Calculated properties

Q: What does PBE give for ordered AlAs$_{0.625}$Sb$_{0.375}$ (Cm) (cell parameters taken from Ga$_{8}$As$_{5}$Sb$_{3}$)?
A: The avg. NN distance r$_{NN}$ is 2.530 angstrom and the average nearest-neighbor distance at the 4-coordinate Al site is 2.574 angstrom.

Task: estimate the PBEsol result for MgHfTiO$_{5}$ (Amm2) (-3.6% strain along the [001] axis, no transverse cell relaxation).
Answer: avg. NN distance r$_{NN}$ 1.927 angstrom, min. Hf–1NN distance 1.939 angstrom and maximum first-shell bond length around hafnium 2.189 angstrom

Q: What does PBE give for ordered HgSe$_{0.5}$Te$_{0.5}$ (P$\bar{4}$m2) (under +3.6% shear between [110] and [001])?
A: The avg. NN distance r$_{NN}$ is 2.763 angstrom, the min. Te–1NN distance is 2.841 angstrom and the maximum first-shell bond length around tellurium is 2.874 angstrom.

Task: estimate the r2SCAN result for TlSbO$_{3}$ (R$\bar{3}$) (cell parameters taken from KSbO$_{3}$).
Answer: avg. NN distance r$_{NN}$ 2.097 angstrom and average nearest-neighbor distance at the 6-coordinate Tl site 2.766 angstrom

Task: estimate the PBEsol result for Ag$_{6}$Cu$_{6}$Sn$_{3}$Sb (Pmm2) (under biaxial strain of -4.5% in the (001) plane, other dimensions fixed).
Answer: avg. NN distance r$_{NN}$ 2.673 angstrom, min. Ag–1NN distance 2.637 angstrom and maximum first-shell bond length around silver 3.061 angstrom

Q: What does PBEsol give for WSiC$_{2}$ (P3m1) (under +1.5% shear between [11$\bar{2}$0] and [1$\bar{1}$00])?
A: The avg. NN distance r$_{NN}$ is 1.920 angstrom, the min. W–1NN distance is 1.976 angstrom and the maximum first-shell bond length around tungsten is 2.096 angstrom.

Task: estimate the PBEsol result for CaLa2NbO6 (P21/c) (on the lattice of CaLa2TiO6).
Answer: avg. NN distance r$_{NN}$ 2.109 angstrom and average nearest-neighbor distance at the 6-coordinate Nb site 2.022 angstrom

Q: What does PBEsol give for Cr$_{3}$Fe$_{3}$Ni$_{2}$C$_{2}$ (P$\bar{4}$m2) (+1.6% strain along the [110] axis, no transverse cell relaxation) (remark: doubtful)?
A: The avg. NN distance r$_{NN}$ is 2.018 angstrom, the min. Ni–1NN distance is 2.598 angstrom and the maximum first-shell bond length around nickel is 2.700 angstrom.